First-principles data

SiO$_2$/GaN system (polar GaN orientations), Si atom (bonded to 4 O at 1.58 to 1.66 Å; 4.4 Å from the defect's centre; 2.4 Å into the amorphous SiO2 from the interface at the N face (000-1) of GaN) at interstitial H (charge -1; 4.0 Å into the amorphous SiO2 from the interface at the N face (000-1) of GaN) in a stack by r2SCAN ΔSCF on HSE06 geometries (remark: atoms' shifts narrowly missed their lab check; one small model of the interface; atoms move off their sites; the frozen core made Si's shifts 12% too large in test molecules; not converged with the cell's size) -> Si 2p CLS vs. the same atom with the defect absent -0.41 eV
HfO$_2$/SiO$_2$/Si$_{0.75}$Ge$_{0.25}$(001) (channel strained to Si), Si atom (bonded to 2 O at 1.62 to 1.65 Å and 2 Si at 2.39 to 2.40 Å; 0.3 Å into the Si0.75Ge0.25 from the Si0.75Ge0.25/SiO2 interface at the channel's lower face) in a stack by r2SCAN ΔSCF on HSE06 geometries (remark: atoms' shifts narrowly missed their lab check; one small model of the interface; the alloy is an ordered stand-in; the frozen core made Si's shifts 12% too large in test molecules) -> ΔE$_B$(Si 2p) referenced to the average line position inside the Si$_{0.75}$Ge$_{0.25}$ 1.87 eV
nitrided SiO2 on Si(001), Si atom (bonded to 1 O at 1.65 Å, 1 N at 1.79 Å and 2 Si at 2.35 to 2.37 Å; 0.4 Å into the Si from the interface) in a stack by r2SCAN ΔSCF on HSE06 geometries (remark: atoms' shifts narrowly missed their lab check; one small model of the interface; the frozen core made Si's shifts 12% too large in test molecules) -> Si 2p core-level shift with respect to the mean binding energy in the silicon interior 1.83 eV
diamond cubic Si (Fd-3m), Ga on Si's site next to interstitial C, charge -1, atom: Si with 1 C at 1.81 Å, 3 Si at 2.33 to 2.47 Å and 1 Ga at 2.60 Å, 1.8 Å from the defect by HSE06 ΔSCF on r2SCAN geometries (remark: such values missed their lab check; one k-point can split like atoms by about 0.3 eV; the frozen core may make Si's shifts 10 to 20% too large) -> Si 2p core-level shift relative to the perfect crystal -0.22 eV
4H-silicon carbide, defect pair of an O interstitial and an O dopant on a C site, 4H polytype, charge +2, on the C site with 4 Si at 1.88 to 1.90 Å, atom: Si with 2 O at 1.60 to 1.83 Å and 2 C at 1.80 Å, 1.6 Å from the defect by PBEsol ΔSCF on r2SCAN geometries (remark: such values missed their lab check; the frozen core may make Si's shifts 10 to 20% too large) -> Si 2p BE shift referenced to the same crystallographic site in the pristine host 2.00 eV, Si 2p core-level shift with respect to the site-averaged pristine bulk value 2.02 eV
SiO$_2$ on 4H-SiC(0001) and (000-1) (model 2), Si atom (bonded to 4 C at 1.84 to 1.92 Å; 1.8 Å from the defect's centre; 1.3 Å into the 4H-SiC from the interface at the C face (000-1) of 4H-SiC) at a C dangling bond (backed by three Si) (charge 0; spin moment 1 μB; 0.9 Å into the 4H-SiC from the interface at the C face (000-1) of 4H-SiC) in a stack by r2SCAN ΔSCF on HSE06 geometries (remark: atoms' shifts narrowly missed their lab check; one small model of the interface; the mean of any spin-split line; the frozen core made Si's shifts 12% too large in test molecules) -> Si 2p BE shift (reference: mean peak position inside defect-free 4H-SiC) -0.05 eV
aluminum-doped HfO$_2$/SiO$_2$ on (001) silicon, Si atom (bonded to 4 O at 1.57 to 1.69 Å; 1.2 Å into the amorphous SiO2 from the SiO2/HfO2 interface nearest the channel's lower face) in a stack by HSE06 ΔSCF (remark: atoms' shifts narrowly missed their lab check; one small model of the interface; the frozen core made Si's shifts 12% too large in test molecules; includes this model's interface dipole) -> Si 2p core-level shift with respect to the mean binding energy in the silicon interior 3.93 eV
SiO$_2$ on the Si$_3$N$_4$ substrate, Si atom (bonded to 3 N at 1.76 to 2.03 Å; 3.7 Å from the defect's centre; 5.4 Å into the amorphous Si3N4 from the interface) at an N vacancy (charge -3; 5.8 Å into the amorphous Si3N4 from the interface) in a stack by PBEsol ΔSCF on HSE06 geometries (remark: atoms' shifts narrowly missed their lab check; one small model of the interface; atoms move off their sites; the frozen core made Si's shifts 12% too large in test molecules) -> Si 2p CLS vs. the same atom with the defect absent -3.17 eV, Si 2p initial-state shift referenced to the same atom without the defect -3.04 eV, final-state contribution to the Si 2p core-level shift relative to the same atom without the defect -0.13 eV